compound & system & theory & remark & Bader charge of the attacked B [e] & Bader charge of the leaving O [e] \\
\hline
borophosphosilicate glass with three B and two P to 14 Si (modelled as Si28B6P4O75) & reaction B-O + H2S → B-SH + H-O of one molecule with one B-O bond, at one 1.36 Å bond picked for a low product, with the attacked B bonded to 3 O, and the leaving O to 1 B and 1 Si at an angle of 149° to the bond, before the molecule comes & r2SCAN+rVV10 & the glass is a bond-switching model & 2.44 & -1.63 \\